Simulation summary

HSE06 predicts that a C substitutional on O in cassiterite (SnO2) (net spin moment: 1 μB for charge +3, 0 μB for charge +2) (remark: it has rearranged away from the named sites; the same atoms are lower as another defect; one vibration describes it poorly; such values missed their lab check) has a Huang–Rhys S of the final charge state +3 after a vertical transition at the geometry of charge state +2 of 44, a ħΩ (charge +3, +3/+2 configuration coordinate) of 49 meV and a ħΩ (charge +2, +3/+2 configuration coordinate) of 22 meV.